compound & symmetry & case & theory & remark & substitutional energy [eV] \\
\hline
La$_{5}$CoSn & P4/mmm, tetragonal & Au substituting for Co, sublattice concentration 1/4 & BEEF-vdW & doubtful: it includes the strain energy of another functional's geometry & -1.1 \\
GeSi$_{5}$ & Pm, monoclinic & As substituting for Ge, sublattice concentration 1/8 & DFT (PBEsol) & doubtful & 0.4 \\